DFT results

CaGaSn (P63/mmc); OFR2; DOS within ~0.4 eV of EF: 0.156 states/eV per atom
tetragonal Rh₃Ni₃Ru₂Al₈ (P4/mmm), -0.5% biaxial strain parallel to (001); HISS; DOS within ~0.4 eV of EF: 0.209 states/eV per atom; strain energy per atom: 0.752 meV atom⁻¹; average of the two in-plane principal stresses (tension taken as positive): -2.026 GPa
monoclinic LaMnRuP₂ (C2); vdW-DF3-opt1; DOS within ~0.4 eV of EF: 0.671 states/eV per atom
orthorhombic Sr₉Cd₄Bi₉ (Pbam), ε_biax = +2% in the (010) plane, all other strains zero; MGGAC; DOS within ~0.4 eV of EF: 0.294 states/eV per atom
Fe8Au (Immm), spins ferromagnetic; HSE; DOS within ~0.4 eV of EF: 0.396 states/eV per atom; spin polarization around the Fermi energy: -48.46 %; largest local magnetic moment (spin contribution): 3.102 μB
orthorhombic Mn₅Pt (Cmmm), +3.38% [001]/[100] shear strain; r²SCAN; DOS within ~0.4 eV of EF: 0.780 states/eV per atom; largest local magnetic moment (spin contribution): 3.277 μB
monoclinic ordered W₀.₇₅Mo₀.₂₅SeTe (Pm), -1.5% biaxial strain parallel to (001); rev-vdW-DF2; DOS within ~0.4 eV of EF: 0.299 states/eV per atom; strain energy per atom: 6.479 meV atom⁻¹; average of the two in-plane principal stresses (tension taken as positive): -2.813 GPa
orthorhombic TaVB₄ (Pmma); SG4; DOS within ~0.4 eV of EF: 0.396 states/eV per atom
hexagonal ordered Ba₀.₅Sr₀.₅Si₂ (P6/mmm), constrained to the BaCaSi₄ lattice; HSEsol; DOS within ~0.4 eV of EF: 0.409 states/eV per atom
orthorhombic ordered Ba₀.₅Sr₀.₅Ga₃Al₀.₅In₀.₅ (Imm2); GGA-PBEsol (remark: doubtful); DOS within ~0.4 eV of EF: 0.303 states/eV per atom
orthorhombic ordered TiMo₀.₅W₀.₅Ag₃Al₃ (Fmmm), +1.2% [010] uniaxial strain; r²SCAN (remark: doubtful: it relaxed to a cell whose proportions differ from the given one's by over 8%); DOS within ~0.4 eV of EF: 0.628 states/eV per atom; strain energy per atom: -0.223 meV atom⁻¹; uniaxial tensile stress (negative in compression): -0.871 GPa
Ba2Fe13O22 (Cmce); AM05; DOS within ~0.4 eV of EF: 0.936 states/eV per atom; spin polarization around the Fermi energy: -25.40 %; largest local magnetic moment (spin contribution): 3.369 μB
NpCu4Al8 (I4/mmm), +4.5% biaxial strain in the (001) plane; GGA-PBEsol (remark: doubtful); DOS within ~0.4 eV of EF: 0.699 states/eV per atom; spin polarization around the Fermi energy: 52.67 %
triclinic W₂Mo₈AlNi (P1̄); HSE; DOS within ~0.4 eV of EF: 0.565 states/eV per atom
La2Ni17 (R-3m), on the lattice of La2Fe17; HSE; DOS within ~0.4 eV of EF: 0.386 states/eV per atom; spin polarization around the Fermi energy: -32.23 %; largest local magnetic moment (spin contribution): 0.933 μB
orthorhombic Mn₂Co₃Si (Cmmm), +3% biaxial strain parallel to (001); BEEF-vdW; DOS within ~0.4 eV of EF: 0.593 states/eV per atom; spin polarization around the Fermi energy: 67.69 %; largest local magnetic moment (spin contribution): 3.112 μB
monoclinic FeCo₃Pt₄Ni₆ (Pm); v2-sregTM; DOS within ~0.4 eV of EF: 1.067 states/eV per atom; spin polarization around the Fermi energy: -66.60 %; largest local magnetic moment (spin contribution): 2.958 μB
rhombohedral Ge₃Sc₂Se₂Te₄ (R3m); LDA; DOS within ~0.4 eV of EF: 0.226 states/eV per atom
trigonal ZrTiVN₃ (P3m1); optB86b-vdW; DOS within ~0.4 eV of EF: 0.579 states/eV per atom
cubic Cu₄Al (P2₁3); LDA (remark: doubtful); DOS within ~0.4 eV of EF: 0.308 states/eV per atom
Ti2Si2O7 (C2/m), +1.5% uniaxial strain along [010]; vdW-DF; DOS within ~0.4 eV of EF: 0.443 states/eV per atom; spin polarization around the Fermi energy: 90.45 %; largest local magnetic moment (spin contribution): 0.908 μB
rhombohedral CaPd₄O₈ (R3̄m); r²SCAN; DOS within ~0.4 eV of EF: 0.739 states/eV per atom
HfZrV2Se8 (P2/m), at 4 GPa; rev-vdW-DF2; DOS within ~0.4 eV of EF: 0.511 states/eV per atom; spin polarization around the Fermi energy: 43.71 %; largest local magnetic moment (spin contribution): 1.112 μB
FeCo2Pt5 (Imma); r²SCAN; DOS within ~0.4 eV of EF: 0.698 states/eV per atom; spin polarization around the Fermi energy: -43.25 %; largest local magnetic moment (spin contribution): 3.485 μB; relative energy E_rel (reference: Cmmm ordering): -12.20 meV atom⁻¹
trigonal WMo₂TaSe₈ (P3m1); r2SCAN+D3(BJ); DOS within ~0.4 eV of EF: 0.200 states/eV per atom; G_VRH: 34.11 GPa; E_VRH: 83.88 GPa; C11: 183.7 GPa; C12: 49.00 GPa; C13: 10.48 GPa
MgMnCo2 (R-3m); r²SCAN (remark: doubtful); DOS within ~0.4 eV of EF: 0.767 states/eV per atom; C11: 61.22 GPa; C12: 52.34 GPa; C13: 55.85 GPa; C33: 224.5 GPa; C44: 63.23 GPa
orthorhombic Nb₃Mo₂Ru (Cmmm), ε_biax = +1.5% in the (001) plane, all other strains zero; GGA-PBEsol; DOS within ~0.4 eV of EF: 0.602 states/eV per atom; strain energy per atom: 11.53 meV atom⁻¹; average of the two in-plane principal stresses (tension taken as positive): 8.043 GPa
orthorhombic Y₅HfZn₆ (Immm); r²SCAN; DOS within ~0.4 eV of EF: 0.739 states/eV per atom
orthorhombic K₂VCl₃F (Immm), ISPIN = 1; optB88-vdW; DOS within ~0.4 eV of EF: 0.835 states/eV per atom; energy difference E − EFM (reference initialized as FM): 1308 meV per V atom
monoclinic NiPd₃Au₃Al (C2/c); SG4 (remark: doubtful); DOS within ~0.4 eV of EF: 0.564 states/eV per atom
tetragonal CrTe (I4̄m2); GGA-PBEsol (remark: not the ground state); DOS within ~0.4 eV of EF: 0.438 states/eV per atom; largest local magnetic moment (spin contribution): 3.557 μB [experimental value: CrTe (NiAs type, P63/mmc): ordered moment 2.45 μB (for Cr)]
orthorhombic Pt₃Ni₂CuAl₆ (Cmmm), -0.75% biaxial strain parallel to (001); AM05; DOS within ~0.4 eV of EF: 0.357 states/eV per atom